DFT-r2SCAN gives ruthenium at an interstitial site in monoclinic HfO₂ (#14) (total magnetic moment 1 μB for q = +1 and 0 μB for q = 0) (remark: such values missed their lab check) an emission width at 0 K (electron capture at charge +1) of 0.44 eV.